Calculated properties

PBEsol predicts that Pt_Ni in orthorhombic PdNiGeSi [Pmc2_1] (1 in 8) has a substitutional energy of -0.22 eV. r2SCAN+rVV10 predicts that Sb substituting for Si in Ge7Si [Pmn21] (1 in 4) has a substitutional energy of 0.83 eV. revTPSS gives Zr_Cr in cubic CrH2 [Fm-3m] (1 in 8) (remark: not the ground state; doubtful: it includes the strain energy of another functional's geometry) a substitutional energy of -2.33 eV. PBE gives In_Sn in tetragonal ordered Sn0.5Ge0.5Se2 [I-4] (1 in 5) a substitutional energy of 0.49 eV. PBE gives Zn_Al in rhombohedral Hf2CuAl3 [R-3m] (1 in 12) a substitutional energy of 0.52 eV. PBE predicts that Zr_Hf in rhombohedral HfTaC2 [R-3m] (1 in 7) (remark: doubtful: it includes the strain energy of another functional's geometry) has a substitutional energy of 0.18 eV. MACE-MPA-0 (machine-learned potential) gives P substituting for N (next to 6 Nb) in TaNb3N4 [Cm] (1 in 12) a substitutional energy of 2.56 eV. PBE gives F substituting for O (6-fold site) in Sr2NiWO6 [I4/m] (1 in 18) (remark: doubtful: it includes the strain energy of another functional's geometry) a substitutional energy of -0.43 eV. PBEsol predicts that Bi substituting for W (site 1 of 7) in TaW7N8 [Pm] (1 in 14) (remark: doubtful: the cell isn't fully relaxed) has a substitutional energy of 0.67 eV. PBEsol gives Ga_Sn in kesterite Cu2NiSnSe4 (1 in 4) a substitutional energy of -0.45 eV. PBE gives Cl_Se in monoclinic Cu3Se2 [Cm] (1 in 12) a substitutional energy of -0.11 eV. PBEsol gives S_Se (10-fold site) in orthorhombic Y2Se2HI [Pmm2] (1 in 8) (remark: doubtful) a substitutional energy of -0.32 eV.